Calculated properties

* Ni3Ag3Sn2 (P-4m2), biaxially strained by -3% in the (110) plane: PET-OMat-S (machine-learned potential) mean atomic volume 16 Å³/atom
* HfVO4 (R-3m): PBEsol formation energy per atom -2.8 eV per atom
* beta-quartz silicon dioxide, under uniaxial strain of -0.5% in the [0001] direction: BKS (force field) strain energy 0.109 meV/atom, uniaxial stress (tension positive) -0.506 GPa
* HfZr2TiO8 (Cmm2), -3% biaxial strain in the (001) plane: PBE calculated bandgap 2.7 eV
* titanium orthosilicate (TiSiO4) (C2/m), under uniaxial strain of +3% in the [010] direction: r2SCAN calculated bandgap 2.8 eV
* ZnGa6SiN8 (Pm), P = 6 GPa: PET-OMat-S (machine-learned potential) mean atomic volume 11 Å³/atom
* CuPt-ordered GaAlAs2 (R3m): LDA single-crystal elastic constant C33 151.0 GPa, single-crystal elastic constant C44 35.13 GPa
* YLuSi2O7 (C2), under uniaxial strain of -0.8% in the [001] direction: PBEsol electron effective mass m* 0.49 m_e